Simulation summary

We ran HSEsol on PdCuSn (I4/mmm) and found that its calculated electronic band gap is 0.0 eV.
We ran HSE12 on Sc₅FeZn₄ (P4/mmm) and found that its calculated electronic band gap is 0.0 eV.
When Mg₄TeS₃ (Cm) is calculated with evGW@r2SCAN, the calculated electronic band gap is 3.9 eV.
We ran HISS on the (112̄0) surface plane of Ru₂Ni₂Cu₃ (R3m) (3.9 Å thick) and found that its calculated electronic band gap is 0.0 eV.
When the (101) surface plane of Ga₆Sn (P4/nbm) (9.4 Å thick) is calculated with SCAN+rVV10, the calculated electronic band gap is 0.0 eV.
We ran LDA on the (0001) surface plane of Rh₃Al₄ (R3̄m) (13.4 Å thick) and found that its calculated electronic band gap is 0.0 eV.
We ran HSE06+D3 on a freestanding sheet of ZrP₂O₆F₂ (P3̄m1) (1 monolayer) and found that its calculated electronic band gap is 6.2 eV.
When the (110) surface of Rh4Ni (I4/m) (12.5 Å film) is calculated with HSEsol, the calculated electronic band gap is 0.0 eV.
When the (100) surface plane of Pt₇Ag₅ (P2/m) (17.8 Å thick) is calculated with BLYP, the calculated electronic band gap is 0.0 eV.
We ran HSE06+D3 on SiGeS₂Se₂ (P2₁) and found that its calculated electronic band gap is 3.3 eV.
When the (100) surface plane of ZrAuCu (I4mm) (6.8 Å thick) is calculated with r2SCAN, the calculated electronic band gap is 0.0 eV.
When the (0001) surface plane of V₃Zn₃Al (P6₃/m) (6.5 Å thick) is calculated with PBEsol, the calculated electronic band gap is 0.0 eV.
When the (100) surface plane of CaCu₂GeSe₄ (I4̄2m) (12.2 Å thick) is calculated with HSE06, the calculated electronic band gap is 1.9 eV.
We ran MS-B86bl on Sn₃Si₆C (Imm2) and found that its calculated electronic band gap is 0.0 eV.
We ran HSE06 on CdHg2SeO6 (P-1) and found that its calculated electronic band gap is 2.8 eV.
When the (110) surface plane of Sr₂Sn₂Bi (Cmmm) (13.1 Å thick) is calculated with HSE06, the calculated electronic band gap is 0.0 eV.